{"formula": "monoclinic AlGa₃PN₃", "sg": "No. 6", "xc": "HSE06 hybrid DFT", "computed band gap [eV]": 0.75}
{"formula": "orthorhombic KTlRb₂H₄", "sg": "No. 65", "xc": "rev-vdW-DF2", "hole mass (harmonic mean over directions) [m_e]": 0.652, "shear modulus (Hill average) [GPa]": 9.77, "Young's modulus (Hill average) [GPa]": 24.70, "Poisson's ratio (Hill average)": 0.264, "longitudinal speed of sound in a polycrystal [km/s]": 2.828}